crystal  space group  system  functional  remark  result
amorphous Ga-Zn mixed oxide with a molar Ga-to-Zn ratio of 5:1  -  Ga atom (neighbours O at 1.82, 1.84, 1.85 and 1.88 Å; nearest metal Zn at 2.91 Å; 4.97 Å from the defect) at an O vacancy holding two H (charge +1; as one H on metal and a hydroxyl; the missing O was bonded to 3 Ga; nearest metals Ga at 1.8 Å, Ga at 1.9 Å, Ga at 2.3 Å, Zn at 2.8 Å and Ga at 3.0 Å)  DFT (r2SCAN)  not checked against measurements; a learned potential made the glass; this method's Ga and In couplings were 30 to 70% too small in two measured radicals; the isotropic part lacks core polarization; this form is never the stable one in HSE06  isotropic ⁶⁹Ga hyperfine coupling 106 MHz; principal ⁶⁹Ga hyperfine value (smallest in size) 103 MHz; principal ⁶⁹Ga hyperfine value (middle in size) 104 MHz; principal ⁶⁹Ga hyperfine value (largest in size) 111 MHz
β-trisilicon tetranitride  P6_3/m  (H(i) + C(Si)) complex, charge -3, C1 symmetry, local vibrational mode: the highest of 3 found about its light atoms, mainly a stretch of C-H  DFT (r2SCAN)  further local modes may be missing  anharmonic fundamental wavenumber (along this mode alone) 3118 cm-1; anharmonic first-overtone wavenumber 6105 cm-1; anharmonic fundamental wavenumber (with D in place of H) 2314 cm-1; anharmonic H/D wavenumber ratio 1.348; anharmonic change of the wavenumber (from the harmonic one) -3.9 %
wurtzite ZnO with Na on 4.17% of the cation sites and Al on 4.17% of the cation sites  -  stress-free, one quasi-random Zn44Na2Al2O48 cell  hybrid DFT (HSE06)  this method missed its lab check  calculated band gap (counting any defect levels) 2.6 eV
a-InGaZnO4 at a low density of 5.53 g/cm³  -  Zn atom (bonded to 4 O; 3.36 Å from the defect) at an O vacancy (charge +2; the missing O was bonded to 1 In and 2 Ga; nearest metals In at 2.1 Å, Ga at 2.6 Å, Ga at 2.6 Å, In at 3.3 Å and Zn at 3.4 Å)  DFT (r2SCAN)  such values missed their lab check; a learned potential made the glass  quadrupole coupling C_Q of ⁶⁷Zn 20.8 MHz; field-gradient asymmetry η 0.41